First-principles data

crystal & symmetry & case & theory & remark & ionization potential [eV] \\
\hline
Ga$_2$NP & Cm & (010) facet, slab thickness = 5.3 Å & DFT-HSE06 & - & 5.70 \\
Sn$_2$InSbTe$_5$ & P2$_1$ & nanosheet, 2 monolayers & rVV10 & - & 4.59 \\
Ge2BiSb3Te8 & Pm & sheet, 1 layer & optB88-vdW & doubtful & 5.28 \\
CuAsO$_4$ & I4$_1$md & (110) facet, slab thickness = 4.5 Å & DFT-HSE06 & - & 9.39 \\
KNO$_2$ (potassium nitrite) & P2$_1$/c & (010) facet, slab thickness = 4.8 Å & DFT-PBEsol & - & 5.23 \\
LiSO3F & C2/m & sheet, 2 layers & mBEEF & - & 8.71 \\
CdZn$_4$S$_3$Te$_2$ & Imm2 & (010) facet, slab thickness = 6.1 Å & HISS+SOC & - & 5.45 \\
Hf$_2$ZrS$_3$Se$_3$ & P31m & nanosheet, 1 monolayer & rVV10 & - & 5.96 \\